Simulation summary

According to r2SCAN+U, a (130)-oriented orthorhombic CaFe5O7 surface (Cmcm) (terminated by CaO (out of CaO3) over 2 O, 2 Fe, 2 O (out of CaO3), 2 Fe, 2 O, 2 Fe, 2 O, 2 Fe, CaO3, 2 Fe, 2 O, 2 O, 2 Fe, CaO3 and 2 Fe) has a surface energy σ of 0.8 J/m2.